Simulation summary

Q: What does LAK on r2SCAN geometries give for a Ga atom (bonded to 5 O at 1.83 to 2.11 Å) in amorphous InGaZnO4 (defect-free, quenched sample 6) (remark: such values missed their lab check; a learned potential made the glass)?
A: The C_Q (e²qQ/h) of ⁷¹Ga is -25.6 MHz.

Q: What does r²SCAN give for a Ga atom (bonded to 4 O; 2.31 Å from the defect) at an O vacancy holding one H (charge +1; as H on metal; the missing O was bonded to 1 In and 3 Ga; nearest metals Ga at 1.6 Å, Ga at 2.3 Å, In at 2.4 Å, Ga at 2.5 Å and Ga at 3.1 Å) in amorphous mixed oxide of indium, gallium and zinc in the atomic proportions 1:3:2 (remark: such values missed their lab check; a learned potential made the glass)?
A: The C_Q (e²qQ/h) of ⁷¹Ga is 37.1 MHz and the ηQ is 0.52.

Q: What does HSE06 on r2SCAN geometries give for a Ga atom (bonded to 5 O; to 4 O without the defect; 2.35 Å from the defect) at interstitial H (charge +1; as a hydroxyl; nearest metals Ga at 2.3 Å, Ga at 2.4 Å, Ga at 2.5 Å, Ga at 2.7 Å and Ga at 3.1 Å) in amorphous Ga2O3 (remark: such values missed their lab check; a learned potential made the glass)?
A: The C_Q (e²qQ/h) of ⁷¹Ga is -8.0 MHz.

Q: What does LAK on r2SCAN geometries give for a Ga atom (bonded to 4 O; 2.67 Å from the defect) at an O vacancy (charge +2; the missing O was bonded to 1 In and 2 Ga; nearest metals Ga at 1.8 Å, In at 2.3 Å, Ga at 2.7 Å, Ga at 2.8 Å and In at 3.2 Å) in amorphous In-Ga oxide (In:Ga = 1:1) (remark: such values missed their lab check; a learned potential made the glass; includes a lasting rearrangement of the glass)?
A: The C_Q (e²qQ/h) of ⁷¹Ga is -25.6 MHz.

Q: What does LAK on r2SCAN geometries give for a Ga atom (bonded to 4 O; 3.36 Å from the defect) at interstitial H (charge -1; as H on metal; nearest metals Ga at 1.6 Å, Ga at 2.5 Å, In at 2.7 Å, Ga at 2.9 Å and Ga at 3.4 Å) in amorphous In-Ga-Zn oxide (In:Ga:Zn = 1:4:1) (remark: such values missed their lab check; a learned potential made the glass; usually not the lowest form at this charge)?
A: The C_Q (e²qQ/h) of ⁷¹Ga is -14.4 MHz.

Q: What does r²SCAN give for a Ga atom (bonded to 4 O; 3.72 Å from the defect) at an O vacancy holding one H (charge +1; as H on metal; the missing O was bonded to 2 In and 2 Zn; nearest metals Zn at 1.8 Å, In at 2.2 Å, Zn at 2.6 Å, In at 3.1 Å and Ga at 3.1 Å) in amorphous In-Ga-Zn oxide (In:Ga:Zn = 3:1:1) (remark: such values missed their lab check; a learned potential made the glass)?
A: The C_Q (e²qQ/h) of ⁷¹Ga is 25.6 MHz and the ηQ is 0.74.